Ta$_2$IrAl$_3$(10$\bar{1}$0) surface [P6$_3$/mmc, #194] (film thickness 8.9 Å) was studied in HSE06, where its vacuum work function equals 4.01 eV. A sheet of VSn$_3$S$_3$Se$_5$ [Pm, #6] (number of layers: 1) was studied in r2SCAN+D3(BJ), where its vacuum work function equals 5.86 eV. ScMnSi(100) surface [P4/nmm, #129] (film thickness 7.5 Å) was studied in HSE06 (remark: doubtful), where its vacuum work function equals 3.68 eV. Within PBEsol, Ta$_3$WMo$_2$(100) surface [Cmmm, #65] (film thickness 4.6 Å) is found to have a vacuum work function of 4.74 eV. Within HSE06, Au$_5$Zn$_2$Al$_2$(001) surface [C2/m, #12] (film thickness 15.5 Å) is found to have a vacuum work function of 4.46 eV. Within HSE12s, Fe$_4$Pt$_3$Pd$_2$(100) surface [C2/m, #12] (film thickness 8.0 Å) is found to have a vacuum work function of 4.39 eV. Within r2SCAN, V$_2$IrC(11$\bar{2}$0) surface [R3m, #160] (film thickness 8.5 Å) is found to have a vacuum work function of 4.19 eV. Within r2SCAN, LaRhNiGa$_2$(100) surface [P4/nmm, #129] (film thickness 8.5 Å) is found to have a vacuum work function of 3.85 eV.